| compound | symmetry | functional | result |
|---|---|---|---|
| triclinic Cs$_{2}$Cu$_{3}$CoF$_{10}$ | P$\bar{1}$, no. 2 | r2SCAN+U | site moments (Co) -2.61 μB |
| tetragonal Y$_{2}$TiRuSi$_{2}$ | P$\bar{4}$m2, no. 115 | r2SCAN meta-GGA | site moments (Y) 0.15 μB; site moments (Ti) 0.11 μB; site moments (Ru) -0.18 μB |
| Zr2Co3Ir | R-3m | r2SCAN meta-GGA | site moments (Zr) -0.22 μB; site moments (Co) 1.66 μB |
| GeMoTe6 | C2/m | r2SCAN+rVV10 | site moments (Mo) 0.90 μB |